Simulation summary

Compound, Symmetry, System, Method, Remark, Result
In3PtBa(100), P4/nmm, 7.2 Å thick film, r²SCAN, -, work function 3.7 eV
Ca6SeTe5, C2/m, -, PET-OMat-S (machine-learned potential), -, volume per atom 32 Å3/atom
IrScBaO6, P312, "neutral Ir self-interstitial (Ir(i)), 27 atoms/cell", HSE, -, "near-Fermi-level density of states (DOS, window half-width ≈ 0.4 eV) 0.003 states/eV per atom; net magnetic moment of the simulation cell (spin only) 9 μB; maximum site-projected spin moment 1.456 μB"
Mn3Au4, I4/mmm, "Ti substituting for Mn (14-fold site), 1 in 15", GGA-PBEsol, not the ground state, ΔE_sub -1.1 eV
CsTlBr4, P212121, -, HISS, doubtful, theoretical widest DOS gap near the Fermi level EF 3.524 eV
D03 Fe3Ge, -, "Cd incorporated on the Fe sublattice (Cd(Fe)) (next to 8 Fe), 1 in every 24 substituted", N12, -, "near-Fermi-level density of states (DOS, window half-width ≈ 0.4 eV) 1.027 states/eV per atom; spin polarization near the Fermi level -9.34 %; net magnetic moment of the simulation cell (spin only) 36.63 μB; maximum site-projected spin moment 2.467 μB"
Ni2PtCo3Fe6, P4/mmm, -, mBEEF, -, "near-Fermi-level density of states (DOS, window half-width ≈ 0.4 eV) 0.671 states/eV per atom; spin polarization near the Fermi level -57.04 %; maximum site-projected spin moment 3.027 μB"
ordered Cs0.5Rb0.5CdSb, P-3m1, "Ge incorporated on the Sb sublattice (Ge(Sb)), 1 in every 8 substituted", PET-OMat-S (machine-learned potential), -, ΔE_sub 1.3 eV
CeNiB4, I4/mmm, "neutral Ni vacancy, 24-atom cell, from the pure elements", N12, doubtful: it includes the strain energy of another functional's geometry, formation enthalpy 2.9 eV
InSc2Y3N6, C2/m, -, PET-OMat-S (machine-learned potential), without LO-TO splitting, maximum zone-center phonon frequency (no LO-TO splitting) 572 cm⁻¹
Hf3Mg5, P4/mmm, -, WC, -, "near-Fermi-level density of states (DOS, window half-width ≈ 0.2 eV) 0.661 states/eV per atom"
Co8NbMg3, P3m1, "neutral vacant Mg site (Va(Mg)) (next to 12 Co and 4 Mg), 36 atoms per supercell, pure elements as reference", r²SCAN, -, formation enthalpy 2.2 eV
Fe5Ga3, Cmmm, -, r²SCAN, -, unit-cell parameter a 7.447 Å; unit cell dimension b 7.646 Å; cell length c 3.563 Å
ordered GeSe0.25Te0.75, Cm, "As incorporated on the Te sublattice (As(Te)) (site 2 of 2), 1 in every 9 substituted", GGA-PBEsol, -, ΔE_sub 0.4 eV
WMo2S6, -, "Sc substituting for W in a sheet, 1 in 4", HSE, -, theoretical widest DOS gap near the Fermi level EF 0.891 eV; theoretical highest occupied to lowest unoccupied eigenvalue gap 0.000 eV
Pd2Co3Fe, P-3m1, -, EAM (force field), -, G_VRH 57.31 GPa; Young's modulus (Voigt–Reuss–Hill average) 154.8 GPa; single-crystal elastic constant C11 270.0 GPa; single-crystal elastic constant C12 132.9 GPa; single-crystal elastic constant C13 113.9 GPa; single-crystal elastic constant C33 293.0 GPa
Ni2RuY3(110), P4/mmm, 9.4 Å thick film, r²SCAN, -, mean nearest-neighbor separation 2.767 Å; slab thickness between the outermost nuclei 7.293 Å; minimum interatomic distance 2.693 Å
ZnTi4N2, Cmcm, "neutral vacant Ti site (Va(Ti)) (4-fold site), 42 atoms per supercell, pure elements as reference", HSE, doubtful: it includes the strain energy of another functional's geometry, formation enthalpy 4.9 eV
NaAlP2S6, Fdd2, -, B3PW91, -, theoretical widest DOS gap near the Fermi level EF 4.137 eV; theoretical highest occupied to lowest unoccupied eigenvalue gap 4.137 eV
Ca2GeS4(001), Fddd, 7.5 Å thick film, GGA-PBEsol, -, ionisation energy 6.3 eV
IrRu5(10-10), P-62m, 4.0 Å thick film, GGA-PBEsol, -, work function 4.5 eV
Fe11Si, Cmmm, -, GGA-PBEsol, -, volume per atom 11 Å3/atom
TlCs2As, P21/m, -, r²SCAN, doubtful: the gap is so narrow that the bands may be inverted, electron band mass 0.62 m_0
ordered InP0.5Sb0.5, Ima2, -, PET-MAD-S 1.6 (machine-learned potential), -, bulk modulus B0 52 GPa
RhIr5Hf6, P-1, "neutral Ir-on-Hf antisite defect (Ir(Hf)) (site 1 of 3), 24 atoms/cell", MS-B86bl, -, "near-Fermi-level density of states (DOS, window half-width ≈ 0.4 eV) 0.508 states/eV per atom"
Hf2Ti3Al2C3, R-3m, -, r2SCAN+SOC, -, "near-Fermi-level density of states (DOS, window half-width ≈ 0.4 eV) 0.307 states/eV per atom"
MoTi4Si3, Cmmm, "neutral vacant Ti site (Va(Ti)), 32 atoms per supercell, pure elements as reference", HSE, doubtful: it includes the strain energy of another functional's geometry, formation enthalpy 1.8 eV
ordered Mg0.4Cd0.2Zn0.4O, C2, "neutral vacant Mg site (Va(Mg)), 30 atoms/cell", GGA-PBEsol, -, net magnetic moment of the simulation cell (spin only) 2 μB; maximum site-projected spin moment 0.296 μB
B2 RuTi, -, "Fe incorporated on the Ru sublattice (Fe(Ru)), 1 in every 16 substituted", GGA-PBEsol, -, ΔE_sub 0.7 eV
ScAuSnS2Se, Cmcm, "(010) surface, 14.0 Å film", GGA-PBEsol, -, EA 4.1 eV
ordered In0.5Al0.5As0.5Sb0.5, P3m1, "neutral In-on-As antisite defect (In(As)), 36 atoms per supercell, pure elements as reference", GGA-PBEsol, doubtful, formation enthalpy 2.1 eV
Mo4V(010), C2/m, 6.6 Å thick film, HSEsol+SOC, -, theoretical E_gap 0.0 eV